First-principles data

- polar orthorhombic HfO2 (space group 29) with cation-site Ca at 3.12% and compensating O vacancies on 1.56% of the O sublattice, film orientation (111), biaxial strain +2%, one Hf31CaO63 SQS, switching path: uniform, via tetragonal: DFT-r2SCAN (remark: not checked against measurements; the tetragonal structure is no minimum here, so the path may pass by others) ΔE_sw (switching barrier) 47.6 meV per formula unit, energy of the switched state referenced to the as-built state, dopants staying on the same sites 9.9 meV per formula unit, P_s along c (ΔP/2) 42.4 μC/cm²
- the gas-phase dissociation Mo(CO)4(PF3) → Mo(CO)4 + PF3: r2SCAN-D4//ωB97X-D3(BJ) (remark: not checked against measurements) bond dissociation energy at 0 K 1.52 eV
- Ti segregated at the Σ9 (114)[1-10] symmetric tilt grain boundary in fcc Cu, areal solute density 1/1.08 nm⁻²: RPBE (remark: the same calculation in r2SCAN missed its lab check) ΔE_seg for the most stable segregation site, bulk Cu substitutional reference (negative = attractive) -0.33 eV
- gas-phase ion-pair formation e⁻ + CF3CF=CH2 → CF3CFCH⁺ (rearranged) + H⁻ + e⁻, parent molecule: 2,3,3,3-tetrafluoropropene: PBE0-D3(BJ)//ωB97X-D3(BJ) (remark: not checked against measurements) thermochemical threshold at 0 K 11.89 eV